PBE predicts that L10 IrMn (P4/mmm) (-1.2% biaxial strain in the (110) plane) has a density of states within about 0.4 eV of the Fermi level of 1.014 states/eV per atom, a largest spin moment on one atom of 2.296 μB, an energy relative to the unstrained cell of 5.437 meV/atom and a mean in-plane stress, positive in tension of -5.596 GPa.

PBEsol gives KNi2In9 (#191) (-1% biaxial strain parallel to (11-20)) a density of states within about 0.4 eV of the Fermi level of 0.348 states/eV per atom, an energy relative to the unstrained cell of 1.471 meV/atom and a mean in-plane stress, positive in tension of -0.889 GPa.

r²SCAN gives Y2CoGa8 (#123) a density of states within about 0.4 eV of the Fermi level of 0.324 states/eV per atom.

LDA gives HfZrMo4N6 (#156) a density of states within about 0.4 eV of the Fermi level of 0.390 states/eV per atom.

PBE gives TaNb3W4Mo4 (#8) (uniaxial [100] strain of -1.5%) (remark: doubtful: the k-mesh, or the interpolation on it, may be too coarse) a density of states within about 0.4 eV of the Fermi level of 0.561 states/eV per atom.

PBEsol predicts that PdSe2 (Pa-3) (-0.75% biaxial strain in the (110) plane) has a density of states within about 0.4 eV of the Fermi level of 0.577 states/eV per atom, an energy relative to the unstrained cell of 0.825 meV/atom and a mean in-plane stress, positive in tension of -0.905 GPa.

RPBE predicts that Au2CuSn3 (#167) (4.5 GPa) (remark: doubtful: the average over energy may be far from the value at the Fermi level itself, and can even change the other way) has a density of states within about 0.4 eV of the Fermi level of 0.330 states/eV per atom.

WC predicts that TaCo3 (#166) (uniaxial [0001] strain of +4.5%) has a density of states within about 0.4 eV of the Fermi level of 1.196 states/eV per atom.

PBEsol gives WSiC2 (#8) (uniaxial [100] strain of +1%) (remark: doubtful: the average over energy may be far from the value at the Fermi level itself, and can even change the other way) a density of states within about 0.4 eV of the Fermi level of 0.341 states/eV per atom.

PBE predicts that Nb2TiVO8 (#8) (uniaxial [001] strain of -0.75%) has a density of states within about 0.4 eV of the Fermi level of 0.395 states/eV per atom, a spin polarisation near the Fermi level of 51.97 % and a largest spin moment on one atom of 1.677 μB.

r²SCAN gives Co3Te4 (Fd-3m) (remark: doubtful) a density of states within about 0.4 eV of the Fermi level of 0.598 states/eV per atom and a spin polarisation near the Fermi level of -34.04 %.

PBEsol predicts that ZrTaW4N6 (#156) (+0.5% biaxial strain parallel to (0001)) has a density of states within about 0.4 eV of the Fermi level of 0.432 states/eV per atom and a mean in-plane stress, positive in tension of 3.011 GPa.